Calculated properties

| crystal | symmetry | case | theory | remark | result |
|---|---|---|---|---|---|
| Ta8MnMo | P-1 | - | r²SCAN | - | distance from Mn to its farthest first-shell neighbor 2.715 angstrom |
| Ca3PtO4 | No. 139 | - | LDA | - | V/N 12.8 Å^3/atom |
| HfTi2N2 | No. 71 | 5 GPa | PBEsol+DMFT | - | theoretical band gap 0.00 eV |
| SrCa2NP | No. 123 | - | HSE12 | - | theoretical minimum direct band gap 1.455 eV |
| Ta2PtCu3 | No. 166 | - | EAM (force field) | - | V/N 14.0 Å^3/atom |
| TaV2SiC4 | No. 156 | ε_biax = +2% in the (10-10) plane | HISS | - | theoretical band gap 0.00 eV |
| AlSeF | No. 12 | - | r2SCAN+D3(BJ) | - | volumetric mass density 3.603 g/cm^3; average nearest-neighbor distance 1.947 angstrom; b-axis length 3.723 angstrom; lattice constant c 5.246 angstrom; conventional unit cell angle β 112.5 °; mean distance between the Al site and its first-shell neighbors 1.707 angstrom |
| Ti2PtNiGe2 | No. 115 | - | r²SCAN | - | a-axis length 4.072 angstrom; lattice constant c 5.861 angstrom; volumetric mass density 8.456 g/cm^3; average nearest-neighbor distance 2.476 angstrom |
| Sn6Si3Ge | No. 160 | 6 GPa | r²SCAN | - | volume strain εV -8.386 % |
| TlInPd2F6 | No. 225 | - | LDA | - | bulk modulus K 104 GPa |
| Al3GaC2O2 | Fmm2 | - | HISS | - | bulk modulus K 163 GPa |
| MgCd2HgO4 | No. 160 | - | PET-OMat-S (machine-learned potential) | - | lowest optical phonon frequency at Γ (imaginary shown as negative) 22.80 cm-1 |
| Al3NAs2 | No. 119 | - | PET-OMat-S (machine-learned potential) | - | V/N 18.2 Å^3/atom |
| B4PAsSb2 | No. 160 | -0.5% strain applied along the [11-20] axis | LDA | - | V/N 14.9 Å^3/atom |
| Mg2AgInSe4 | I-42m | -1.5% biaxial strain in the (100) plane | r²SCAN | - | lattice constant c 11.59 angstrom; volumetric mass density 4.532 g/cm^3; average nearest-neighbor distance 2.583 angstrom; shortest Ag nearest-neighbour distance 2.659 angstrom; distance from Ag to its farthest first-shell neighbor 2.659 angstrom; out-of-plane strain normal to (100) 2.063 % |
| magnesium selenide (MgSe) | No. 119 | - | r²SCAN | - | highest zone-center phonon frequency of the computed cell 307.1 cm-1 |
| Cd3ZnS4 | R3m | - | LDA | - | theoretical band gap 0.93 eV |
| Ag2GeMoN4 | I-4 | - | r2SCAN+rVV10 | - | harmonic mean of the directional hole effective masses 1.116 m0 |
| TlPN2 | No. 227 | fixed CsPN2 cell | GAM | - | lowest optical phonon frequency at Γ (imaginary shown as negative) -71.65 cm-1 |
| Cd5HgTe6 | No. 156 | - | PET-MAD-S 1.6 (machine-learned potential) | - | bulk modulus K 38 GPa |
| KBrCl2 | No. 194 | - | mTASK | doubtful | harmonic mean of the directional hole effective masses 3.042 m0 |
| YCrSi | P4/nmm | - | optB88-vdW | not the ground state; doubtful | average DOS within approximately ±0.2 eV of the Fermi level 1.231 states/eV per atom |
| VTaCO | No. 187 | - | LAK | - | V/N 12.1 Å^3/atom |
| cadmium aluminate (CdAl2O4) | No. 62 | - | PBEsol | doubtful | harmonic mean of the directional hole effective masses 3.358 m0 |